Within HSE06 hybrid DFT, Co$_4$Hg$_3$CuS$_8$ (R-3m) (remark: doubtful: it includes the strain energy of another functional's geometry) is found to have a formation enthalpy of -0.28 eV/atom.

ordered Mg$_{0.75}$Cd$_{0.25}$Te (Pm-3m) was studied in TM, where its atomic volume equals 26.1 Å³ per atom.

Within DFT (PBEsol), TiVMo2N4 (P-6m2) is found to have a D(E) averaged from about 0.2 eV below to about 0.2 eV above E$_F$ of 0.405 states/eV per atom, a Hill shear modulus of 254.4 GPa, an aggregate Young's modulus Y (VRH) of 614.9 GPa, a stiffness matrix element C11 of 630.3 GPa, a stiffness matrix element C12 of 184.1 GPa and a stiffness matrix element C13 of 178.1 GPa.

Within DFT (PBEsol), ZnBeCu$_4$Ge$_2$Se$_6$Te$_2$ (Pm) is found to have an atomic volume of 22.0 Å³ per atom.

Within r2SCAN meta-GGA, NiPtFe$_4$ (Pmmm) (remark: doubtful: it relaxed to a cell whose proportions differ from the given one's by over 8%) is found to have a formation enthalpy of -0.12 eV/atom.

Within r2SCAN meta-GGA, a chromium-on-iron substitution (Cr$_{\mathrm{Fe}}$) in L10 FeNi (P4/mmm) (1 in 16) (remark: doubtful) is found to have a D(E) averaged from about 0.4 eV below to about 0.4 eV above E$_F$ of 0.613 states/eV per atom, a spin polarization near E$_F$ of -51.79 %, a total spin moment m$_s$ of the cell of 49.76 μB and a maximum site-projected spin moment of 2.971 μB.

Ti substituting for La in hexagonal La2O3 (P-3m1) (1 in 18) was studied in r2SCAN meta-GGA (remark: doubtful: the run may have ended in a false, metastable or unconverged electronic or spin state), where its substitution energy equals 2.44 eV.

A (110) film of Ag3CuAl2 (about 9 Å thick (on the ordered crystal's own axes), with Ir for the outermost Ag) was studied in HISS, where its theoretical band gap E$_g$ equals 0.00 eV.

Within DFT (PBEsol), a (110) slab of Pd$_2$ZrMg (Fm-3m) (9.2 Å film) is found to have an E$_{surf}$ of 1.48 J/m².

Within r2SCAN+D3(BJ), a bismuth-on-lanthanum substitution (Bi$_{\mathrm{La}}$) in SnLa$_2$I$_2$ (R-3m) (1 in 14) is found to have an a-axis lattice constant of 4.618 Å, a c of 32.81 Å, a doped-site bond distance d$_{avg}$, averaged over the 6 nearest neighbours of 3.435 Å and a relative change in mean atomic volume of 0.074 %.

Within DFT (PBEsol), a (010) slab of Sn$_3$Pd$_2$Ca$_3$ (C2/m) (4.6 Å film) is found to have a WF of 3.51 eV.

Within HSE06+D3, ordered WS$_{1.5}$Te$_{0.5}$ (P2/m) is found to have an average layer-to-layer distance of 6.578 Å.

Within HSE06 hybrid DFT, a neutral gold self-interstitial (Au$_{\mathrm{i}}$) in CdAuKSe$_2$ (P-1) (30-atom cell, from the pure elements) (remark: doubtful: it includes the strain energy of another functional's geometry) is found to have a formation energy of 2.10 eV.

A sheet of Bi2Sb2S3Te3 was studied in r2SCAN meta-GGA, where its ionization energy equals 5.50 eV.

A lead-on-tin substitution (Pb$_{\mathrm{Sn}}$) in D019 SnTi$_3$ (25% Pb) was studied in HISS, where its D(E) averaged from about 0.4 eV below to about 0.4 eV above E$_F$ equals 0.735 states/eV per atom.

CsRbK2Na4Se4 (I4mm) was studied in DFT (PBEsol), where its hole effective mass m$_h$* harmonically averaged over directions equals 1.185 mₑ, its Hill shear modulus equals 10.39 GPa, its aggregate Young's modulus Y (VRH) equals 26.83 GPa, its maximum phonon frequency at Γ (simulation cell) equals 215.1 cm^-1, its E$_{mix}$ (ref. RbKNa$_2$Se$_2$ and CsKNa$_2$Se$_2$, both P4mm) equals 0.848 meV/atom and its Poisson's ratio (Voigt–Reuss–Hill average) equals 0.291.

A (100) slab of GaInNSb (Pmn2$_1$) (9.6 Å film) was studied in r2SCAN+SOC, where its electron affinity (EA) equals 4.28 eV.

A neutral S-on-Se antisite (site 3 of 3) in HgZn5S3Se3 (Pm) (24-atom cell, from the pure elements) was studied in r2SCAN meta-GGA, where its formation energy equals -0.22 eV.

The (010) surface of HT-TiPtGe (Pnma) (7.7 Å film) was studied in r2SCAN meta-GGA, where its avg. NN distance r$_{NN}$ equals 2.507 Å, its extent of the slab's atomic coordinates along the surface normal equals 6.557 Å and its closest atom–atom distance equals 2.421 Å.

A (100) slab of Ni$_7$Fe$_5$ (C2/m) (10.5 Å film) was studied in HSE06 hybrid DFT (remark: doubtful: the cells may be in different spin or electronic states, so their differences needn't come from the stated change), where its magnetization M equals 1.77 Bohr magnetons per atom.

The (100) surface of Ti4Al (Imma) (6.6 Å film) was studied in DFT (PBEsol), where its E$_{surf}$ equals 2.07 J/m².

Within DFT-LDA, a neutral Co interstitial in CoPdO3 (R-3) (40-atom cell) is found to have a D(E) averaged from about 0.4 eV below to about 0.4 eV above E$_F$ of 0.745 states/eV per atom.

Within HSE06@PBE, a (101) slab of Ge$_2$Si (I4$_1$/amd) (11.6 Å film, hydrogen-capped) is found to have a theoretical lowest direct band-gap energy E$_{dir}$ of 1.694 eV.

Within r2SCAN meta-GGA, a gallium-on-cobalt substitution (Ga$_{\mathrm{Co}}$) (site 1 of 2) in Co$_3$FeSc$_4$ (I4/mmm) (1 in 12) is found to have a D(E) averaged from about 0.4 eV below to about 0.4 eV above E$_F$ of 0.494 states/eV per atom.

Within HSE06 hybrid DFT, Y2C (P-3m1) is found to have a D(E) averaged from about 0.2 eV below to about 0.2 eV above E$_F$ of 0.666 states/eV per atom and a ⟨v$_F$⟩ of 2.631 10⁵ m/s.

A neutral germanium vacancy defect (Vac$_{\mathrm{Ge}}$) in GeSi$_5$ (P6$_3$mc) (48-atom cell, Ge-rich) was studied in DFT-LDA (remark: doubtful: it includes the strain energy of another functional's geometry), where its formation energy equals 3.48 eV.

The (11-20) surface of Li4ZnN2 (R-3m) (7.2 Å film) was studied in DFT-LDA, where its electron affinity (EA) equals 2.67 eV.

Within DFT-LDA, a neutral tantalum vacancy defect (Vac$_{\mathrm{Ta}}$) in Mo$_2$WTaN$_4$ (P-3m1) (32-atom cell, from the pure elements) (remark: doubtful: it includes the strain energy of another functional's geometry) is found to have a formation energy of 1.58 eV.

An ultrathin sheet of CaOBr (C2/m) (3 layers) was studied in HSE06+D3, where its avg. NN distance r$_{NN}$ equals 2.246 Å, its thickness between the outermost atoms equals 24.71 Å and its average layer-to-layer distance equals 9.311 Å.

Within HSE06 hybrid DFT, a (100) slab of Cu$_2$ZrSi$_2$ (I4/mmm) (9.3 Å film) (remark: doubtful: it includes the strain energy of another functional's geometry) is found to have an E$_{surf}$ of 1.86 J/m².

Within MACE-MPA-0 (machine-learned potential), BaIr2GaSn (P4/nmm) is found to have an atomic volume of 22.3 Å³ per atom.

Within r2SCAN meta-GGA, Sr substituting for Cs (19-fold site) in Cs2NaGaF6 (R-3m) (1 in 8) is found to have a total spin moment m$_s$ of the cell of 1 μB.